Calculated properties

r2SCAN+D3(BJ) gives the (110) surface of Na3LiWO5 (sodium lithium tungsten oxide) [No. 2] (d_slab = 8.7 Å) a calculated direct band gap of 3.857 eV.

r²SCAN predicts that the (010) surface of BeZnSe2 (beryllium zinc selenide) [No. 31] (d_slab = 7.6 Å) has a calculated direct band gap of 3.162 eV.